DFT results

Experiment gives GaCo (Pm-3m) a = 2.88 Å (CsCl type). Calculations on β-GaCo with PBEsol yield a ρ of 9.188 g/cm3, an average distance from each atom to its closest neighbor of 2.472 Å, an a-axis lattice constant of 2.854 Å and a mean bond length between the Ga site and its 8 nearest neighbours of 2.472 Å.
Experiment gives unstrained SrF2 (CaF2 type, Fm-3m) a density of 4.28 g/cm³ (powder, 301 K, X-ray diffraction). With PBEsol, we obtain for cubic SrF₂ (biaxially strained by -0.5% in the (110) plane) a ρ of 4.396 g/cm3, an average distance from each atom to its closest neighbor of 2.484 Å, a d_min(F–first shell) of 2.484 Å, a first-shell F bond distance (max.) of 2.493 Å and a (110) out-of-plane strain of 0.431 %.
In the lab, BaH2 (Pnma) shows a density of 4.2 g/cm³ (273 K). Calculations on BaH₂ (Fm3̄m) with r²SCAN yield a ρ of 3.655 g/cm3, an average distance from each atom to its closest neighbor of 2.740 Å, an a-axis lattice constant of 6.327 Å and a shortest Ba nearest-neighbor distance of 2.740 Å.
With PBE, we obtain for AlV₄Se₈ (F4̄3m) a ρ of 5.351 g/cm3, an average distance from each atom to its closest neighbor of 2.430 Å, an a-axis lattice constant of 10.23 Å and an average distance from the Se site to its first coordination shell of 2.546 Å.
With PBEsol, we obtain for Ag₄Co (P1̄) a ρ of 10.50 g/cm3, an average distance from each atom to its closest neighbor of 2.764 Å, an a-axis lattice constant of 3.938 Å, a b of 4.853 Å, a unit cell dimension c of 4.855 Å and a mean bond length between the Ag site and its 12 nearest neighbours of 2.802 Å.
Experiment gives Ga2ZnSe4 (defect chalcopyrite, I-4) a density of 5.21 g/cm³ (structure assignment uncertain). Calculations on Ga₂ZnSe₄ (Ama2) with PBEsol yield a ρ of 5.216 g/cm3, an average distance from each atom to its closest neighbor of 2.414 Å, an a-axis lattice constant of 7.796 Å, a b of 7.784 Å and a unit cell dimension c of 10.93 Å.
When GaAs (zincblende, F-43m) is measured, the density is 5.32 g/cm³ (300 K). With PBE, we obtain for GaAs (P4/mmm) a ρ of 5.916 g/cm3, an average distance from each atom to its closest neighbor of 2.753 Å, an a-axis lattice constant of 2.753 Å, a unit cell dimension c of 5.358 Å and a mean bond length between the As site and its 12 nearest neighbours of 3.125 Å.
Calculations on TaNb4P5 (R-3m) with PBE yield a ρ of 7.168 g/cm3, an average distance from each atom to its closest neighbor of 2.507 Å, an a-axis lattice constant of 3.609 Å, a unit cell dimension c of 43.60 Å and a mean bond length between the P site and its 6 nearest neighbours of 2.542 Å.
With PBE, we obtain for MoTi₃N₂ (C222₁) a ρ of 5.906 g/cm3, an average distance from each atom to its closest neighbor of 2.032 Å, an a-axis lattice constant of 5.861 Å, a b of 8.635 Å and a unit cell dimension c of 5.946 Å.
With PBE, we obtain for KAgIn2Se4 (I-4) (at 4 GPa) a ρ of 5.483 g/cm3, an average distance from each atom to its closest neighbor of 2.663 Å, a d_min(K–first shell) of 3.168 Å, a first-shell K bond distance (max.) of 3.168 Å and a relative change in volume ΔV/V_0 of -18.52 %.
Calculations on Al₂MgSiO₆ (P3̄m1) with PBE+D3(BJ) yield a ρ of 3.306 g/cm3, an average distance from each atom to its closest neighbor of 1.805 Å, an a-axis lattice constant of 2.906 Å, a unit cell dimension c of 13.90 Å and a mean bond length between the Mg site and its 6 nearest neighbours of 2.033 Å.
With PBE, we obtain for Ni₂PdCoFe₄ (P4/mmm) a ρ of 8.596 g/cm3, an average distance from each atom to its closest neighbor of 2.504 Å, an a-axis lattice constant of 4.284 Å, a unit cell dimension c of 5.328 Å and a mean bond length between the Pd site and its 10 nearest neighbours of 2.581 Å.